SOGGA run on Ti2Ta2CoAl7 (space group Imm2), -1.5% biaxial strain in the (001) plane finished: net spin moment = 0.04 μB per atom
r2SCAN run on BaScRhO6 (space group P312) (remark: doubtful) finished: nearest-neighbor distance averaged over all atoms = 2.010 Å, mean distance d_avg of the 6 nearest atoms from the Rh site = 1.903 Å